Calculations on Rh_Co (16-fold site) in Co5Hf (space group F-43m) (1 in 20) with r2SCAN meta-GGA (remark: doubtful: it includes the strain energy of another functional's geometry) yield an energy of substitution of -0.88 eV.
With HSE06 hybrid DFT, we obtain for Ge_As (site 1 of 5) in Al4Ga3P2As5 (space group R3m) (1 in 15) a calculated maximum gap around the Fermi energy of 1.255 eV and a calculated occupied-unoccupied gap of 0.000 eV.